DFT results

1. trigonal BiAlTeO6 in P312: r²SCAN heat of formation -1.83 eV atom⁻¹